DFT results

transition-state theory on optB88-vdW//r2SCAN+rVV10 gives the reaction MoO2(acac)2 → MoO(acac)2* + O* (MoO2(acac)2 = bis(acetylacetonato)dioxomolybdenum) at a full inhibitor layer of acetic acid (bound by AcOH → C2H3O2* + ½ H2; 7.4 per nm²), less one molecule per cell, on clean (110) facet of W (1.48 nm² cell, gas at 10 Pa) (remark: not checked against measurements; from a constrained structure, not a true saddle; its electronic state is in doubt; the inhibitors move aside, over an unknown barrier; the product can fall back, so it assumes a further step that takes 1 s; with estimated vibrations) a lg(r_net / s⁻¹) per site, competing pathways excluded, T = 150 °C of -13.5, a lg(r_net / s⁻¹) per site, competing pathways excluded, T = 250 °C of -12.0 and a lg(r_net / s⁻¹) per site, competing pathways excluded, T = 350 °C of -11.0. transition-state theory on r2SCAN+rVV10 gives the reaction Co(CO)3(NO) → Co(CO)2(NO)* + CO at a full inhibitor layer of (dimethylamino)trimethylsilane (bound by SiMe3(NMe2) + H* → SiC3H9* + C2H7N; 2.8 per nm²) on amorphous SiO2 surface with an OH density of 4.1 nm⁻² (1.45 nm² cell, gas at 10 Pa) (remark: not checked against measurements; one patch of a glass that a learned potential made; the slab has a lower form; with estimated vibrations) a lg(r_net / s⁻¹) per site, competing pathways excluded, T = 150 °C of -14.6, a lg(r_net / s⁻¹) per site, competing pathways excluded, T = 250 °C of -11.7 and a lg(r_net / s⁻¹) per site, competing pathways excluded, T = 350 °C of -9.7. transition-state theory on rev-vdW-DF2//r2SCAN+rVV10 predicts that the reaction O-H* + CoCp2 → O-Co(C5H5)* + CpH (CoCp2 = bis(cyclopentadienyl)cobalt) on amorphous HfO2 with 6.7 OH per nm² (1.19 nm² cell, gas at 10 Pa) (remark: this method missed its lab check on sticking probabilities; a spin crossing wasn't calculated; its electronic state is in doubt; one patch of a glass that a learned potential made) has a lg(r_net / s⁻¹) per site, competing pathways excluded, T = 150 °C of -8.3, a lg(r_net / s⁻¹) per site, competing pathways excluded, T = 250 °C of -6.9, a lg(r_net / s⁻¹) per site, competing pathways excluded, T = 350 °C of -5.9 and a lg(r_net / s⁻¹) per site, competing pathways excluded, T = 450 °C of -5.1. transition-state theory on HSE06-D3(BJ)//r2SCAN+rVV10 gives the reaction Hf(NMe2)4 → Hf(NMe2)3* + NMe2* (Hf(NMe2)4 = tetrakis(dimethylamido)hafnium) at a full inhibitor layer of pyridine (bound by pyridine → C5H4N* + H*; 2.0 per nm²) on amorphous MoO3 with 4.1 OH per nm² (a model of molybdenum's native oxide) (1.46 nm² cell, gas at 10 Pa) (remark: not checked against measurements; a structure isn't fully relaxed; a surface atom is drawn up, over an unknown barrier; from a constrained structure, not a true saddle; its electronic state is in doubt; one patch of a glass that a learned potential made; the product can fall back, so it assumes a further step that takes 1 s; with estimated vibrations) a lg(r_net / s⁻¹) per site, competing pathways excluded, T = 150 °C of -5.6, a lg(r_net / s⁻¹) per site, competing pathways excluded, T = 250 °C of -5.7 and a lg(r_net / s⁻¹) per site, competing pathways excluded, T = 350 °C of -7.1. transition-state theory on rev-vdW-DF2//r2SCAN+rVV10 predicts that the reaction Si-H* + MoCl5 → Si-Cl* + MoHCl4 on Si0.5Ge0.5(100)-(2×1):H (1 H per dimer atom) (1.22 nm² cell, gas at 10 Pa) (remark: this method missed its lab check on sticking probabilities; one random arrangement of the alloy; the saddle may be that of another motion; with estimated vibrations) has a lg(r_net / s⁻¹) per site, competing pathways excluded, T = 150 °C of 1.2, a lg(r_net / s⁻¹) per site, competing pathways excluded, T = 250 °C of 0.9, a lg(r_net / s⁻¹) per site, competing pathways excluded, T = 350 °C of 0.7 and a lg(r_net / s⁻¹) per site, competing pathways excluded, T = 450 °C of 0.5. transition-state theory on HSE06-D3(BJ)//r2SCAN+rVV10 predicts that the reaction O-H* + MoO2Cl2 → O-MoO2Cl* + HCl at a full inhibitor layer of pinacolborane (bound by HBpin + H* → BC6H12O2* + H2; 2.7 per nm²) on amorphous Al2O3 with 7.2 OH per nm² (1.11 nm² cell, gas at 10 Pa) (remark: not checked against measurements; from a constrained structure, not a true saddle; one patch of a glass that a learned potential made; the slab has a lower form; with estimated vibrations) has a lg(r_net / s⁻¹) per site, competing pathways excluded, T = 250 °C of -4.7, a lg(r_net / s⁻¹) per site, competing pathways excluded, T = 400 °C of -3.9 and a lg(r_net / s⁻¹) per site, competing pathways excluded, T = 550 °C of -3.4. transition-state theory on rev-vdW-DF2//r2SCAN+rVV10 predicts that the reaction Co(CO)3(NO) → Co(CO)2(NO)* + CO* on clean (0001) facet of Co (0.84 nm² cell, gas at 10 Pa) (remark: this method missed its lab check on sticking probabilities; the product can fall back, so it assumes a further step that takes 1 s) has a lg(r_net / s⁻¹) per site, competing pathways excluded, T = 150 °C of 0.6, a lg(r_net / s⁻¹) per site, competing pathways excluded, T = 250 °C of 0.6, a lg(r_net / s⁻¹) per site, competing pathways excluded, T = 350 °C of 0.5 and a lg(r_net / s⁻¹) per site, competing pathways excluded, T = 450 °C of 0.5. transition-state theory on rev-vdW-DF2//r2SCAN+rVV10 predicts that the reaction [C4H11Si]* + Ru(tmm)(CO)3 → [C4H11Si]Ru(tmm)(CO)2* + CO (Ru(tmm)(CO)3 = tricarbonyl(trimethylenemethane)ruthenium) at a full inhibitor layer of butylsilane (bound by SiH3(nBu) → SiC4H11* + ½ H2; 5.6 per nm²) on clean TiN (100) facet (1.78 nm² cell, gas at 10 Pa) (remark: not checked against measurements; from a constrained structure, not a true saddle; its electronic state is in doubt; other bonds change too; the final products' energy is unknown; with estimated vibrations) has a lg(r_net / s⁻¹) per site, competing pathways excluded, T = 150 °C of -82.3, a lg(r_net / s⁻¹) per site, competing pathways excluded, T = 250 °C of -67.0 and a lg(r_net / s⁻¹) per site, competing pathways excluded, T = 350 °C of -56.6. transition-state theory on rev-vdW-DF2//r2SCAN+rVV10 predicts that the reaction [C4H9S]* + HfCp2Me2 → Me* + [C4H9S]Hf(C5H5)2Me (HfCp2Me2 = bis(cyclopentadienyl)dimethylhafnium) at a full inhibitor layer of butanethiol (bound by BuSH → C4H9S* + ½ H2; 5.7 per nm²), less one molecule per cell, on clean (0001) facet of Ru (1.57 nm² cell, gas at 10 Pa) (remark: not checked against measurements; a higher saddle may lie on the way; from a constrained structure, not a true saddle; the separated products may be too high; with estimated vibrations) has a lg(r_net / s⁻¹) per site, competing pathways excluded, T = 150 °C of -32.4, a lg(r_net / s⁻¹) per site, competing pathways excluded, T = 250 °C of -26.9 and a lg(r_net / s⁻¹) per site, competing pathways excluded, T = 350 °C of -23.1. transition-state theory on optB88-vdW//r2SCAN+rVV10 gives the reaction O-H* + SiMe2(NMe2)2 → O-SiMe2(NMe2)* + HNMe2 (SiMe2(NMe2)2 = bis(dimethylamino)dimethylsilane) on wurtzite-type CoO(0001) surface with a bridging OH coverage of 5.7 nm⁻² (model of the native oxide of Co) (1.40 nm² cell, gas at 10 Pa) (remark: r2SCAN+rVV10 missed its lab check on sticking probabilities; a lower path may exist; includes a rearrangement of the surface; this method nearly closes the oxide's gap; with estimated vibrations) a lg(r_net / s⁻¹) per site, competing pathways excluded, T = 150 °C of -2.2, a lg(r_net / s⁻¹) per site, competing pathways excluded, T = 250 °C of -2.3, a lg(r_net / s⁻¹) per site, competing pathways excluded, T = 350 °C of -2.4 and a lg(r_net / s⁻¹) per site, competing pathways excluded, T = 450 °C of -2.5. transition-state theory on optB88-vdW//r2SCAN+rVV10 predicts that the reaction AlHMe2 → AlMe2* + H* (AlHMe2 = hydridodimethylaluminium) at a full inhibitor layer of butanethiol (bound by BuSH → C4H9S* + ½ H2; 6.1 per nm²), less one molecule per cell, on clean (111) facet of Cu (1.48 nm² cell, gas at 10 Pa) (remark: not checked against measurements; assumes that the H is carried off; with estimated vibrations) has a lg(r_net / s⁻¹) per site, competing pathways excluded, T = 150 °C of 4.5, a lg(r_net / s⁻¹) per site, competing pathways excluded, T = 250 °C of 4.5 and a lg(r_net / s⁻¹) per site, competing pathways excluded, T = 350 °C of 4.4. transition-state theory on optB88-vdW//r2SCAN+rVV10 gives the reaction RuH(PhEt)* + H2 → RuH2(PhEt·H)* on Si(100)-(2×1), with one H on each dimer atom, carrying the product of Ru(PhEt)(Et-chd) → Ru(PhEt)* + Et-chd (1.18 nm² cell, gas at 10 Pa) (remark: not checked against measurements; a lower path may exist; the path runs on past a lower product; the precursor's own reaction is doubtful; the product can fall back, so it assumes a further step that takes 1 s; with estimated vibrations) a lg(r_net / s⁻¹) per site, competing pathways excluded, T = 150 °C of -23.0, a lg(r_net / s⁻¹) per site, competing pathways excluded, T = 250 °C of -20.4, a lg(r_net / s⁻¹) per site, competing pathways excluded, T = 350 °C of -18.7 and a lg(r_net / s⁻¹) per site, competing pathways excluded, T = 450 °C of -17.4.